Calculated properties

Task: estimate the r2SCAN result for I substituting for Te (site 5 of 5) in Be3Zn3SeTe5 [P3m1] (1 in 15).
Answer: lattice constant a 4.100 Å, lattice constant c 20.52 Å, mean distance from the doped site to its 4 nearest neighbours 2.789 Å and change in volume per atom 1.010 %

Q: What does mBEEF give for a free-standing 2D crystal of rhombohedral Ti2SbTe2 [R-3m, No. 166] (3 layers)?
A: The work function is 4.99 eV.

Task: estimate the r2SCAN result for hafnium replacing indium (HfIn) in Ti2InN MAX phase (12.5% Hf).
Answer: lattice constant a 3.060 Å, lattice constant c 14.14 Å, mean distance from the doped site to its 12 nearest neighbours 3.034 Å and change in volume per atom 0.186 %

Q: What does PBEsol give for a (10-10)-oriented surface of rhombohedral IrAlF6 [R-3, No. 148] (7.1 Å film)?
A: The electron affinity is 6.43 eV.